Calculated properties

1. vapor-phase conversion of Al(CH3)3 and NH2 into Al(CH2)(CH3)2 and NH3 by an abstraction mechanism: CCSD(T)//ωB97X-D3(BJ) ΔH_rxn at 298 K -38.7 kJ/mol
2. reaction of Mo(CH3O)F5 with CH3OH to form Mo(CH3O)2F4 and HF in the gas phase: PBE0-D3(BJ)//ωB97X-D3(BJ) (remark: the same calculation in ωB97M-V missed its lab check on transition metals' reaction enthalpies) ΔH_rxn at 298 K -26.5 kJ/mol
3. the gas-phase ligand exchange PtF6 + SiH2Cl2 → PtHF5 + SiHCl2F: CCSD(T)//ωB97X-D3(BJ) (remark: not checked against measurements; a large T1 diagnostic; a species has a lower, rearranged form; strong spin-orbit coupling is left out) ΔH_rxn at 298 K -235.1 kJ/mol
4. the gas-phase abstraction In(CH3)3 + NH2 → In(CH2)(CH3)2 + NH3: CCSD(T)//ωB97X-D3(BJ) ΔH_rxn at 298 K -29.2 kJ/mol
5. reaction of RhCl3 with PH3 to form Rh(PH2)Cl2 and HCl in the gas phase: r²SCAN-D4//ωB97X-D3(BJ) (remark: the same calculation in ωB97M-V missed its lab check on transition metals' reaction enthalpies; a ground state's spin is unsure) ΔH_rxn at 298 K -85.8 kJ/mol
6. insertion B(CH3)3(g) + SiCl2(g) → CH3B(CH3)SiCl2CH3(g): r²SCAN-D4//ωB97X-D3(BJ) ΔH_rxn at 298 K -148.0 kJ/mol
7. homogeneous gas reaction in which SiBr4 and SiCl4 swap ligands to yield SiBr3Cl and SiBrCl3: PBE0-D3(BJ)//ωB97X-D3(BJ) (remark: not checked against measurements) ΔH_rxn at 298 K 1.4 kJ/mol
8. ligand-exchange reaction Si(CH3)3(N(CH3)2) + SiCl(CH3)3 → SiCl(CH3)2(N(CH3)2) + Si(CH3)4 in the gas phase: r²SCAN-D4//ωB97X-D3(BJ) (remark: not checked against measurements) ΔH_rxn at 298 K -8.7 kJ/mol